DFT results

Formula; Symmetry; Method; Magnetization M [μB per atom]
LuYH3; Fd-3m; r2SCAN; 0.00